First-principles data

tetragonal RhTi2V (P4/mmm)
functional: HSE06
lowest Γ-point phonon frequency excluding acoustic modes (imaginary reported as negative): 167.2 cm-1